DFT results

1. amorphous In-Ga-Zn-O (In:Ga:Zn = 1:3:6), O atom (bonded to 1 Ga and 2 Zn; 3.02 Å from the defect) at interstitial H (charge -1; as a hydroxyl; nearest metals Zn at 2.6 Å, Zn at 2.7 Å, Zn at 2.9 Å, Ga at 3.0 Å and In at 3.2 Å): HSE06 on r2SCAN geometries (remark: such values missed their lab check; a learned potential made the glass; it may ionize in a larger cell; metals trap two of the electrons, and in HSE06 such forms are almost never as stable as charge +1) quadrupole coupling C_Q of ¹⁷O 5.12 MHz